DFT results

With r²SCAN, we obtain for C on O's site next to interstitial H in monoclinic HfO2 (P21/c) (remark: C_O–H_i(+7) may not be converged; the host may rearrange around C_O(+6); C_O(+6) may not be converged) a binding energy Eb for C_O⁶⁺ + Hᵢ⁺ → (C_O–Hᵢ)⁷⁺ (positive if bound) of -1.89 eV.